Tb3As2S in Immm | r²SCAN+rVV10 | bulk modulus 91 GPa
karrooite (magnesium dititanate) in #63 | r²SCAN+U | bulk modulus 177 GPa [expt.: bulk modulus = 165 GPa (karrooite (pseudobrookite type), ordered cations, K' fixed at 4, high-pressure X-ray diffraction)]
Mg2GaAsN4 in #31 | r²SCAN, from the elastic constants | longitudinal sound speed of a polycrystal 7.79 km/s | shear sound speed of a polycrystal 4.35 km/s | Debye temperature from the elastic constants 631 K
Nb5GaB2 in I4/mcm | r2SCAN | product of λ and the phonons' mean square energy in r2SCAN, with any correction for spin-orbit coupling 268 meV² | logarithmic mean energy of the phonons that couple in r2SCAN, with any correction for spin-orbit coupling 24.2 meV